Computed values

Sc₆IrGa₃ (P2₁/m, No. 11); DFT (r2SCAN); calculated band gap: 0.00 eV
Y4C2SeS (P-6m2); hybrid DFT (HSE06); calculated band gap: 0.57 eV
Cs₃Ho₃PuS₈ (R-3m, No. 166); hybrid DFT (HSE06) (remark: 4f levels left out); calculated band gap: 1.94 eV
LiPuO₄ (P2₁/c, No. 14); hybrid DFT (HSE06); calculated band gap: 3.20 eV
Cs2LiGdI6 (Fm-3m); hybrid DFT (HSE06); calculated band gap: 3.78 eV
Ti₇W₆O₃₀ (P1, No. 1); hybrid DFT (HSE06); calculated band gap: 0.00 eV
Bi₂MnSe₄ (Fd-3m, No. 227); hybrid DFT (HSE06); calculated band gap: 1.78 eV
C7H13BCl3NTi (P21); hybrid DFT (HSE06); calculated band gap: 2.99 eV
NaCdVO₄ (Cmcm, No. 63); GW (G0W0@r2SCAN); calculated band gap: 5.41 eV
Ga₃Am(BO₃)₄ (C2, No. 5); hybrid DFT (HSE06); calculated band gap: 3.55 eV
NZP-type CaTi₄(PO₄)₆; GW (G0W0@r2SCAN); calculated band gap: 5.49 eV
Fe3(SO4)4·14H2O (P-1); hybrid DFT (HSE06); calculated band gap: 0.35 eV
Hg (Cmmm, No. 65); DFT (r2SCAN); calculated band gap: 0.00 eV; vs measured: Hg (solid, R-3m): band gap 0 eV (a metal, no gap)
RbCuGa₂Br₈ (P-3, No. 147); hybrid DFT (HSE06); calculated band gap: 3.12 eV
Tb7RhBr12 (R-3); hybrid DFT (HSE06) (remark: 4f levels left out); calculated band gap: 0.47 eV
MgSiSe₃ (P2₁/c, No. 14); hybrid DFT (HSE06); calculated band gap: 2.77 eV
PrSbO₄ (P2₁/c, No. 14); hybrid DFT (HSE06) (remark: 4f levels left out); calculated band gap: 4.97 eV
InAl4Se7 (Pmn21); hybrid DFT (HSE06); calculated band gap: 1.14 eV
Er(IO3)3·2H2O (P-1); r2SCAN+rVV10 (remark: 4f levels left out); calculated band gap: 4.14 eV
NbMnCo (Imma, No. 74); DFT (r2SCAN); calculated band gap: 0.00 eV
Ba₃MnTa₄O₁₅ (P4/mbm, No. 127); hybrid DFT (HSE06); calculated band gap: 2.19 eV
Y₂Pt₂Ag (P4/mbm, No. 127); DFT (r2SCAN); calculated band gap: 0.00 eV
La₂TiIr₄P₃ (P-4m2, No. 115); DFT (r2SCAN); calculated band gap: 0.00 eV
MgMnSb (P4/nmm); hybrid DFT (HSE06); calculated band gap: 0.00 eV